| Compound | Case | Theory | Remark | O K-edge XANES onset shift (same atom, with defect minus without) [eV] | O K-edge XAS spectral centroid relative to that of the same atom in the absence of the defect [eV] |
|---|---|---|---|---|---|
| amorphous Ga2O3 | O atom (neighbours Ga at 1.83 Å (which has 4 O), Ga at 1.92 Å (4 O), Ga at 1.98 Å (5 O); 1.82 Å from the defect) at an O vacancy (charge +2; the missing O was bonded to 3 Ga; nearest metals Ga at 2.0 Å, Ga at 2.2 Å, Ga at 2.6 Å, Ga at 3.1 Å and Ga at 3.4 Å) | r2SCAN with a full core hole | such values missed their lab check; a learned potential made the glass | 0.20 | -0.12 |
| non-crystalline Ga-Zn oxide of metal composition Ga:Zn = 1:2 | O atom (neighbours Zn at 1.82 Å (which has 3 O), Zn at 1.93 Å (4 O), Zn at 1.95 Å (5 O); 3.61 Å from the defect) at an O vacancy (charge +2; the missing O was bonded to 2 Ga and 2 Zn; nearest metals Zn at 2.1 Å, Ga at 2.5 Å, Ga at 2.6 Å, Ga at 2.6 Å and Zn at 2.7 Å) | LAK with a full core hole on r2SCAN geometries | such values missed their lab check; a learned potential made the glass | -0.31 | 0.50 |
| a-InGaZnO (In:Ga:Zn = 1:2:1) | O atom (of a hydroxyl; neighbours Zn at 2.06 Å (which has 4 O), In at 2.20 Å (6 O), In at 2.32 Å (6 O); H at 0.983 Å; 0.98 Å from the defect) at interstitial H (charge +1; as a hydroxyl; nearest metals Zn at 2.4 Å, Ga at 2.4 Å, In at 2.6 Å, In at 2.6 Å and In at 2.7 Å) | LAK with a full core hole on r2SCAN geometries | such values missed their lab check; a learned potential made the glass | 2.32 | 0.97 |
| a-InGaZnO (In:Ga:Zn = 2:3:1) | O atom (of a hydroxyl; neighbours In at 2.15 Å (which has 6 O), In at 2.24 Å (6 O), In at 2.39 Å (5 O); H at 0.981 Å; 0.98 Å from the defect) at interstitial H (charge +1; as a hydroxyl; nearest metals Ga at 2.6 Å, In at 2.6 Å, Ga at 2.7 Å, In at 2.8 Å and In at 3.0 Å) | LAK with a full core hole on r2SCAN geometries | such values missed their lab check; a learned potential made the glass | 2.38 | 1.05 |
| non-crystalline Ga-Zn oxide of metal composition Ga:Zn = 5:1 | O atom (neighbours Ga at 1.82 Å (which has 4 O), Zn at 1.95 Å (4 O), Ga at 2.01 Å (4 O); 2.88 Å from the defect) at an O vacancy (charge 0; the missing O was bonded to 3 Ga; nearest metals Ga at 1.5 Å, Ga at 1.5 Å, Ga at 2.0 Å, Ga at 3.2 Å and Zn at 3.3 Å) | r2SCAN with a full core hole | such values missed their lab check; a learned potential made the glass | -1.04 | -0.20 |
| amorphous In-Ga-Zn oxide (In:Ga:Zn = 5:1:6) | O atom (of a hydroxyl; neighbours Zn at 2.05 Å (which has 4 O), In at 2.18 Å (6 O), In at 2.22 Å (5 O); H at 1.020 Å; 1.02 Å from the defect) at interstitial H (charge +1; as a hydroxyl; nearest metals Zn at 2.2 Å, In at 2.5 Å, Zn at 2.5 Å, In at 2.5 Å and In at 2.6 Å) | LAK with a full core hole on r2SCAN geometries | such values missed their lab check; a learned potential made the glass | 1.64 | 0.95 |
| non-crystalline Ga-Zn oxide of metal composition Ga:Zn = 1:5 | O atom (neighbours Ga at 1.91 Å (which has 3 O), Zn at 2.00 Å (4 O), Zn at 2.00 Å (4 O), Zn at 2.17 Å (4 O); 2.48 Å from the defect) at an O vacancy (charge 0; the missing O was bonded to 1 Ga and 3 Zn; nearest metals Ga at 1.4 Å, Zn at 1.7 Å, Zn at 2.0 Å, Zn at 2.3 Å and Zn at 3.4 Å) | LAK with a full core hole on r2SCAN geometries | such values missed their lab check; a learned potential made the glass | -0.32 | -0.28 |